{"compound": "Cu substituting for Ta in amorphous Ta4N", "system": "mean over sites", "method": "DFT-r2SCAN", "remark": "not checked against measurements; a learned potential made the glass; sites were chosen for an easy hop of the host's atom", "binding energy to a neighbouring Ta vacancy (positive if they attract) [eV]": 0.01, "activation energy of the vacancy hop relative to Ta's own (barrier difference less binding) [eV]": -0.21}
{"compound": "bare (100) face of Ge with tilted dimers in p(2×2) periodicity", "system": "one impact of a neutral 15 eV Ar atom, incident along the normal, on a line that passes 1.00 Å from Ge 1.6 Å below the top and 1.57 Å from Ge 3.0 Å below the top, slab at 0 K, depths below the host's highest atom, negative above it", "method": "r²SCAN molecular dynamics", "remark": "one trajectory, not a mean", "distance from the projectile to its nearest atom (at 44 fs) [Å]": 1.92, "distance from the projectile to its nearest atom (at 56.1 fs) [Å]": 2.48, "distance from the projectile to its nearest atom (at 79.5 fs) [Å]": 2.43, "distance from the projectile to its nearest atom (at 135.7 fs) [Å]": 2.70, "distance from the projectile to its nearest atom (at 180.7 fs) [Å]": 3.36, "distance from the projectile to its nearest atom (at 210.6 fs) [Å]": 4.04}